{"compound": "oxygen vacancy point defect in non-crystalline InGaZnO₄", "system": "168-atom sample no. 7", "method": "HISS + transition-state theory with r2SCAN prefactors", "remark": "a learned potential made the glass; not checked against measurements; corrected for the glass's own relaxation", "log10 of the defect diffusion coefficient in cm²/s for charge state +2 at 100 °C": -25.4, "log10 of the defect diffusion coefficient in cm²/s for charge state +2 at 200 °C": -20.1, "log10 of the defect diffusion coefficient in cm²/s for charge state +2 at 300 °C": -16.7}
{"compound": "H at an interstitial site in amorphous In-W oxide (In:W = 5:1 at. ratio)", "system": "165-atom sample no. 3", "method": "DD-PBE0 + transition-state theory with r2SCAN prefactors", "remark": "a learned potential made the glass; the activation energy is too high, to judge by measurements on In-Ga-Zn oxides", "log10 of the defect diffusion coefficient in cm²/s for charge state +1 at 100 °C": -16.9, "log10 of the defect diffusion coefficient in cm²/s for charge state +1 at 200 °C": -13.6, "log10 of the defect diffusion coefficient in cm²/s for charge state +1 at 300 °C": -11.5, "log10 of the defect diffusion coefficient in cm²/s for charge state +1 at 400 °C": -10.1}
{"compound": "H at an interstitial site in amorphous Sn-Zn oxide (Sn:Zn = 1:2 at. ratio)", "system": "154-atom sample no. 2", "method": "HSE06 (relaxed in HSE06) + transition-state theory with r2SCAN prefactors", "remark": "a learned potential made the glass; the activation energy is too high, to judge by measurements on In-Ga-Zn oxides", "log10 of the defect diffusion coefficient in cm²/s for charge state +1 at 100 °C": -16.0, "log10 of the defect diffusion coefficient in cm²/s for charge state +1 at 200 °C": -12.6, "log10 of the defect diffusion coefficient in cm²/s for charge state +1 at 300 °C": -10.4, "log10 of the defect diffusion coefficient in cm²/s for charge state +1 at 400 °C": -8.9}
{"compound": "interstitial hydrogen in amorphous indium tin zinc oxide (In:Sn:Zn = 4:1:1)", "system": "mean over samples", "method": "DD-PBE0 + transition-state theory with r2SCAN prefactors", "remark": "a learned potential made the glass; the activation energy is too high, to judge by measurements on In-Ga-Zn oxides", "log10 of the defect diffusion coefficient in cm²/s for charge state +1 at 100 °C": -17.6, "log10 of the defect diffusion coefficient in cm²/s for charge state +1 at 200 °C": -14.1, "log10 of the defect diffusion coefficient in cm²/s for charge state +1 at 300 °C": -11.8, "log10 of the defect diffusion coefficient in cm²/s for charge state +1 at 400 °C": -10.3}
{"compound": "interstitial H in amorphous In-Hf oxide (In:Hf = 5:1)", "system": "mean over samples", "method": "HSE06 + transition-state theory with r2SCAN prefactors", "remark": "a learned potential made the glass; the activation energy is too high, to judge by measurements on In-Ga-Zn oxides", "base-10 logarithm of the defect diffusivity in cm²/s at 100 °C, Fermi energy at the conduction band edge, with trapping at charge -1": -18.0, "base-10 logarithm of the defect diffusivity in cm²/s at 200 °C, Fermi energy at the conduction band edge, with trapping at charge -1": -14.4, "base-10 logarithm of the defect diffusivity in cm²/s at 300 °C, Fermi energy at the conduction band edge, with trapping at charge -1": -12.1, "base-10 logarithm of the defect diffusivity in cm²/s at 400 °C, Fermi energy at the conduction band edge, with trapping at charge -1": -10.4}
{"compound": "H at an interstitial site in amorphous Ga-Zn oxide (Ga:Zn = 1:5 at. ratio)", "system": "150-atom sample no. 5", "method": "HSE06 (relaxed in HSE06) + transition-state theory with r2SCAN prefactors", "remark": "a learned potential made the glass; the activation energy is too high, to judge by measurements", "log10 of the defect diffusion coefficient in cm²/s for charge state +1 at 100 °C": -17.8}
{"compound": "H at an interstitial site in amorphous Ga-Zn oxide (Ga:Zn = 2:1 at. ratio)", "system": "mean over samples", "method": "r2SCAN + transition-state theory", "remark": "a learned potential made the glass; the activation energy is too high, to judge by measurements", "log10 of the defect diffusion coefficient in cm²/s for charge state +1 at 100 °C": -17.2}
{"compound": "interstitial hydrogen in amorphous indium gallium magnesium oxide (In:Ga:Mg = 1:1:1)", "system": "mean over samples", "method": "HSE06 + transition-state theory with r2SCAN prefactors", "remark": "a learned potential made the glass; the activation energy is too high, to judge by measurements on In-Ga-Zn oxides", "base-10 logarithm of the defect diffusivity in cm²/s at 100 °C, Fermi energy at the conduction band edge, with trapping at charge -1": -20.0, "base-10 logarithm of the defect diffusivity in cm²/s at 200 °C, Fermi energy at the conduction band edge, with trapping at charge -1": -16.0, "base-10 logarithm of the defect diffusivity in cm²/s at 300 °C, Fermi energy at the conduction band edge, with trapping at charge -1": -13.3, "base-10 logarithm of the defect diffusivity in cm²/s at 400 °C, Fermi energy at the conduction band edge, with trapping at charge -1": -11.5}
{"compound": "interstitial hydrogen in amorphous indium tin zinc oxide (In:Sn:Zn = 3:1:2)", "system": "145-atom sample no. 5", "method": "HSE06 (relaxed in HSE06) + transition-state theory with r2SCAN prefactors", "remark": "a learned potential made the glass; the activation energy is too high, to judge by measurements on In-Ga-Zn oxides", "log10 of the defect diffusion coefficient in cm²/s for charge state +1 at 100 °C": -17.7, "log10 of the defect diffusion coefficient in cm²/s for charge state +1 at 200 °C": -14.5, "log10 of the defect diffusion coefficient in cm²/s for charge state +1 at 300 °C": -12.5, "log10 of the defect diffusion coefficient in cm²/s for charge state +1 at 400 °C": -11.1}
{"compound": "interstitial hydrogen in amorphous indium aluminum zinc oxide (In:Al:Zn = 3:1:2)", "system": "154-atom sample no. 5", "method": "HSE06 (relaxed in HSE06) + transition-state theory with r2SCAN prefactors", "remark": "a learned potential made the glass; the activation energy is too high, to judge by measurements on In-Ga-Zn oxides", "log10 of the defect diffusion coefficient in cm²/s for charge state +1 at 100 °C": -17.6, "log10 of the defect diffusion coefficient in cm²/s for charge state +1 at 200 °C": -14.3, "log10 of the defect diffusion coefficient in cm²/s for charge state +1 at 300 °C": -12.1, "log10 of the defect diffusion coefficient in cm²/s for charge state +1 at 400 °C": -10.6}
{"compound": "interstitial hydrogen in amorphous indium silicon zinc oxide (In:Si:Zn = 3:1:2)", "system": "145-atom sample no. 5", "method": "r2SCAN + transition-state theory", "remark": "a learned potential made the glass; the activation energy is too high, to judge by measurements on In-Ga-Zn oxides", "log10 of the defect diffusion coefficient in cm²/s for charge state +1 at 100 °C": -17.0, "log10 of the defect diffusion coefficient in cm²/s for charge state +1 at 200 °C": -13.7, "log10 of the defect diffusion coefficient in cm²/s for charge state +1 at 300 °C": -11.5, "log10 of the defect diffusion coefficient in cm²/s for charge state +1 at 400 °C": -10.1}
{"compound": "interstitial H in amorphous Ga2O3", "system": "180-atom sample no. 5", "method": "HISS + transition-state theory with r2SCAN prefactors", "remark": "a learned potential made the glass; the activation energy is too high, to judge by measurements", "base-10 logarithm of the defect diffusivity in cm²/s at 100 °C, Fermi energy at the conduction band edge, with trapping at charge -1": -34.2, "base-10 logarithm of the defect diffusivity in cm²/s at 200 °C, Fermi energy at the conduction band edge, with trapping at charge -1": -27.3, "base-10 logarithm of the defect diffusivity in cm²/s at 300 °C, Fermi energy at the conduction band edge, with trapping at charge -1": -22.8, "base-10 logarithm of the defect diffusivity in cm²/s at 400 °C, Fermi energy at the conduction band edge, with trapping at charge -1": -19.6}
{"compound": "vacant O site in amorphous In–Ga–Zn oxide (In:Ga:Zn = 1:4:1)", "system": "174-atom sample no. 6", "method": "DD-PBE0 + transition-state theory with r2SCAN prefactors", "remark": "a learned potential made the glass; not checked against measurements; corrected for the glass's own relaxation", "base-10 logarithm of the defect diffusivity in cm²/s at 100 °C, Fermi energy at the conduction band edge, with trapping at charge 0": -44.6}
{"compound": "interstitial H in amorphous Sn-Zn oxide (Sn:Zn = 1:1)", "system": "mean over samples", "method": "HSE06 (relaxed in HSE06) + transition-state theory with r2SCAN prefactors", "remark": "a learned potential made the glass; the activation energy is too high, to judge by measurements on In-Ga-Zn oxides", "log10 of the defect diffusion coefficient in cm²/s for charge state +1 at 100 °C": -17.5, "log10 of the defect diffusion coefficient in cm²/s for charge state +1 at 200 °C": -14.1, "log10 of the defect diffusion coefficient in cm²/s for charge state +1 at 300 °C": -11.9, "log10 of the defect diffusion coefficient in cm²/s for charge state +1 at 400 °C": -10.4}
{"compound": "interstitial H in amorphous In2O3 (in cells of 150 atoms)", "system": "150-atom sample no. 6", "method": "HISS + transition-state theory with r2SCAN prefactors", "remark": "a learned potential made the glass; the activation energy is too high, to judge by measurements on In-Ga-Zn oxides", "log10 of the defect diffusion coefficient in cm²/s for charge state +1 at 100 °C": -21.5, "log10 of the defect diffusion coefficient in cm²/s for charge state +1 at 200 °C": -17.2, "log10 of the defect diffusion coefficient in cm²/s for charge state +1 at 300 °C": -14.3, "log10 of the defect diffusion coefficient in cm²/s for charge state +1 at 400 °C": -12.3}
{"compound": "interstitial H in amorphous In-Ti oxide (In:Ti = 5:1)", "system": "mean over samples", "method": "HSE06 (relaxed in HSE06) + transition-state theory with r2SCAN prefactors", "remark": "a learned potential made the glass; the activation energy is too high, to judge by measurements on In-Ga-Zn oxides", "log10 of the defect diffusion coefficient in cm²/s for charge state +1 at 100 °C": -18.4, "log10 of the defect diffusion coefficient in cm²/s for charge state +1 at 200 °C": -14.7, "log10 of the defect diffusion coefficient in cm²/s for charge state +1 at 300 °C": -12.4, "log10 of the defect diffusion coefficient in cm²/s for charge state +1 at 400 °C": -10.7}